Calculated properties

Y-Zn-In compound Y2Zn7In in P-4m2
functional: r2SCAN
unscreened plasma energy of free electrons: 5.81 eV
least unscreened plasma energy over polarisations: 5.41 eV
lowest plasmon: 12.79 eV
plasmonic quality −ε1/ε2 at 633 nm: 0.20
sunlight absorbed by an opaque piece: 36 %
daylight through a 10 nm film: 34 %

platinum gold boride Pt6AuB3 in P1
functional: r2SCAN
unscreened plasma energy of free electrons: 3.60 eV
least unscreened plasma energy over polarisations: 3.46 eV
lowest plasmon: 21.43 eV
plasmonic quality −ε1/ε2 at 633 nm: 0.06
sunlight absorbed by an opaque piece: 40 %
daylight through a 10 nm film: 24 %

Sc-Co-In compound Sc2CoIn8 in P4/mmm
functional: r2SCAN
unscreened plasma energy of free electrons: 4.34 eV
least unscreened plasma energy over polarisations: 3.08 eV
lowest plasmon: 12.39 eV
plasmonic quality −ε1/ε2 at 633 nm: 0.24
sunlight absorbed by an opaque piece: 36 %
daylight through a 10 nm film: 16 %

V-Ru-Ga compound V5RuGa2 in P-4m2
functional: r2SCAN
unscreened plasma energy of free electrons: 2.72 eV
least unscreened plasma energy over polarisations: 2.07 eV
lowest plasmon: 20.07 eV
plasmonic quality −ε1/ε2 at 633 nm: 0.02
sunlight absorbed by an opaque piece: 37 %
daylight through a 10 nm film: 15 %

FeRuAlSi in F-43m
functional: r2SCAN
unscreened plasma energy of free electrons: 4.92 eV
lowest plasmon: 23.52 eV
sunlight absorbed by an opaque piece: 48 %
daylight through a 10 nm film: 28 %
mean interband ε2 from 800 to 2500 nm: 16

ytterbium iridium boride YbIr3B2 in P6/mmm
functional: r2SCAN
unscreened plasma energy of free electrons: 3.26 eV
least unscreened plasma energy over polarisations: 3.16 eV
lowest plasmon: 20.16 eV
sunlight absorbed by an opaque piece: 51 %
daylight through a 10 nm film: 25 %
width of hyperbolic range: 0.00 eV

Ta-Nb-Mn compound TaNbMn2 in Fm-3m
functional: r2SCAN
unscreened plasma energy of free electrons: 4.87 eV
lowest plasmon: 11.03 eV
sunlight absorbed by an opaque piece: 42 %
daylight through a 10 nm film: 9 %
mean interband ε2 from 800 to 2500 nm: 13

barium iridium gallium silicide BaIr2GaSi in P4/nmm
functional: r2SCAN
unscreened plasma energy of free electrons: 3.70 eV
least unscreened plasma energy over polarisations: 3.45 eV
lowest plasmon: 12.81 eV
sunlight absorbed by an opaque piece: 45 %
daylight through a 10 nm film: 26 %
width of hyperbolic range: 0.00 eV

omega-phase Al7Cu2Fe
functional: r2SCAN
unscreened plasma energy of free electrons: 3.17 eV
least unscreened plasma energy over polarisations: 2.77 eV
lowest plasmon: 17.31 eV
sunlight absorbed by an opaque piece: 39 %
daylight through a 10 nm film: 12 %
width of hyperbolic range: 0.00 eV

YScMg2Au4 in R-3m
functional: r2SCAN
unscreened plasma energy of free electrons: 5.77 eV
least unscreened plasma energy over polarisations: 5.46 eV
lowest plasmon: 11.54 eV
plasmonic quality −ε1/ε2 at 633 nm: 1.3
sunlight absorbed by an opaque piece: 28 %
daylight through a 10 nm film: 48 %

Ba-Rh-Au compound Ba5Rh2Au in I4/mcm
functional: r2SCAN
unscreened plasma energy of free electrons: 2.08 eV
least unscreened plasma energy over polarisations: 1.99 eV
lowest plasmon: 7.79 eV
plasmonic quality −ε1/ε2 at 633 nm: 0.07
sunlight absorbed by an opaque piece: 47 %
daylight through a 10 nm film: 30 %

Mg-Rh-Sn compound MgRhSn in P4/nmm
functional: r2SCAN
unscreened plasma energy of free electrons: 4.60 eV
least unscreened plasma energy over polarisations: 4.45 eV
lowest plasmon: 14.61 eV
plasmonic quality −ε1/ε2 at 633 nm: 0.02
sunlight absorbed by an opaque piece: 45 %
daylight through a 10 nm film: 28 %

Co-Al compound CoAl12 in Im-3
functional: r2SCAN
unscreened plasma energy of free electrons: 6.16 eV
lowest plasmon: 16.60 eV
plasmonic quality −ε1/ε2 at 633 nm: 0.72
sunlight absorbed by an opaque piece: 23 %
daylight through a 10 nm film: 8 %
mean interband ε2 from 800 to 2500 nm: 82

iridium aluminum silicide Ir2Al8Si in C2/m
functional: r2SCAN
unscreened plasma energy of free electrons: 4.27 eV
least unscreened plasma energy over polarisations: 3.89 eV
lowest plasmon: 18.86 eV
sunlight absorbed by an opaque piece: 45 %
daylight through a 10 nm film: 15 %
width of hyperbolic range: 0.00 eV

Sr2GaGe in Amm2
functional: r2SCAN
unscreened plasma energy of free electrons: 2.19 eV
least unscreened plasma energy over polarisations: 0.89 eV
lowest plasmon: 11.72 eV
interband onset: 0.44 eV
sunlight absorbed by an opaque piece: 57 %
daylight through a 10 nm film: 29 %

TiPt12Zn3 in P4/mmm
functional: r2SCAN
unscreened plasma energy of free electrons: 4.65 eV
least unscreened plasma energy over polarisations: 3.74 eV
plasmonic quality −ε1/ε2 at 633 nm: 0.16
sunlight absorbed by an opaque piece: 34 %
daylight through a 10 nm film: 13 %
width of hyperbolic range: 0.00 eV